First-principles data

cubic diamond (C), (Be(C) + V(C)) complex, charge -1, spin 1/2, about Cs symmetry, nucleus: Be with 3 C at 1.74 to 1.81 Å, part of the defect, 2.31 Å from the atom with the most spin; DFT-HSE06; ⁹Be isotropic hyperfine interaction constant a: 6.03 MHz; axial component b of the beryllium-9 hyperfine tensor (A∥ = A_iso + 2b): -0.96 MHz; quadrupole interaction constant eQV_zz/h for ⁹Be: -0.65 MHz; asymmetry of the EFG tensor: 0.87; Voronoi spin population of the atom: -0.018 electrons; spin-up minus spin-down s occupation in the atom's PAW sphere: -0.005 electrons
alpha-GaN, (Be(Ga) + Be(Ga)) complex, charge -1, spin 1/2, about Cs symmetry, nucleus: Be with 3 N at 1.70 to 1.72 Å, part of the defect, 2.71 Å from the atom with the most spin; PBEsol on HSE06 geometries; ⁹Be isotropic hyperfine interaction constant a: 0.10 MHz; axial component b of the beryllium-9 hyperfine tensor (A∥ = A_iso + 2b): -0.47 MHz; quadrupole interaction constant eQV_zz/h for ⁹Be: 2.00 MHz; Voronoi spin population of the atom: 0.011 electrons
w-AlN, (Be(Al) + Zn(Al)) complex, charge +1, spin 3/2, about Cs symmetry, nucleus: Be with 3 N at 1.69 to 1.77 Å, part of the defect, 2.56 Å from the atom with the most spin; DFT-HSE06 (remark: a lower, rearranged state exists; a state with opposed spins is lower; the ground state is unsure); ⁹Be isotropic hyperfine interaction constant a: 1.46 MHz; axial component b of the beryllium-9 hyperfine tensor (A∥ = A_iso + 2b): 0.36 MHz; quadrupole interaction constant eQV_zz/h for ⁹Be: 2.02 MHz; asymmetry of the EFG tensor: 0.33; Voronoi spin population of the atom: 0.015 electrons; spin-up minus spin-down s occupation in the atom's PAW sphere: -0.003 electrons
beta-Ga2O3 (space group C2/m), Be on Ga's site next to Ti on Ga's site, charge +1, spin 1/2, on the Ga site with 4 O at a mean 1.84 Å and the Ga site with 6 O at a mean 2.00 Å, about Cs symmetry, nucleus: Be with 4 O at 1.59 to 1.92 Å, part of the defect, 1.92 Å from the atom with the most spin; DD-PBE0 on HSE06 geometries; ⁹Be isotropic hyperfine interaction constant a: 2.42 MHz; axial component b of the beryllium-9 hyperfine tensor (A∥ = A_iso + 2b): -1.12 MHz; quadrupole interaction constant eQV_zz/h for ⁹Be: 1.18 MHz; Voronoi spin population of the atom: -0.006 electrons
4H-SiC (space group P63mc), Be on Si's site next to F on C's site, 4H polytype, charge 0, spin 1/2, on the hexagonal site of Si and the quasi-cubic site of C, about C1 symmetry, nucleus: Be with 3 C at 1.79 to 1.80 Å, part of the defect, 3.58 Å from the atom with the most spin; DD-PBE0 on HSE06 geometries (remark: this charge is never the stable one); ⁹Be isotropic hyperfine interaction constant a: -0.38 MHz; axial component b of the beryllium-9 hyperfine tensor (A∥ = A_iso + 2b): -0.40 MHz; quadrupole interaction constant eQV_zz/h for ⁹Be: 2.24 MHz; Voronoi spin population of the atom: 0.022 electrons